DFT results

## 4H-SiC, Si<sub>C</sub>–Ti<sub>Si</sub> center, 4H polytype, charge -1, spin 1/2, on the quasi-cubic site of C and the quasi-cubic site of Si, about Cs symmetry, nucleus: C with 4 Si at 1.87 to 1.89 Å, 3.99 Å from the atom with the most spin, mean of 2 alike
hybrid DFT (HSE06) results
¹³C hyperfine A-tensor eigenvalue closest to zero: 19.4 MHz
intermediate-magnitude principal value of the ¹³C hyperfine tensor: 19.7 MHz
¹³C hyperfine tensor eigenvalue with the largest absolute value: 22.7 MHz
core-polarization contribution to the ¹³C isotropic hyperfine coupling constant: -0.51 MHz

## dissociation of adsorbed HI into adsorbed H and I on the Si-terminated (112) surface of tetragonal MoSi<sub>2</sub> precovered with 6.5 I per nm², simulation cell of 1.24 nm² in the surface plane
rev-vdW-DF2 results
remark: not checked against measurements; the surface itself rearranges; the layer rearranges into a lower form than its reference; the layer rearranges into a higher form than its reference, and a lower one may exist; the layer has a lower arrangement that the search missed
ΔE<sub>rxn</sub> (species adsorbed separately): -0.49 eV

## [Pb(C<sub>2</sub>H<sub>5</sub>O<sub>7</sub>P<sub>2</sub>)(H<sub>2</sub>O)<sub>3</sub>]⁻ dissolved in water, roughly square pyramidal, singlet, ligand bound by 2 phosphoryl O, protonated at alcohol O and phosphoryl O; ligand, in any protonation state: 1-hydroxyethane-1,1-diphosphonate
B3LYP-D4/C-PCM with no outer waters results
O-H bond distance (most positive H): 0.970 Å
ZPE: 445.5 kJ mol⁻¹
number of atoms coordinated to Pb: 5

## W2C (space group P-31m), dissolved Ga, rich limits set by the pure elements or spontaneous vacancies, ignoring other compounds
PBEsol on r²SCAN geometries results
remark: not checked against measurements
equilibrium E<sub>a</sub> for interstitial diffusion from the ground-state site, W-rich: 4.24 eV
equilibrium E<sub>a</sub> for interstitial diffusion from the ground-state site, C-rich: 4.35 eV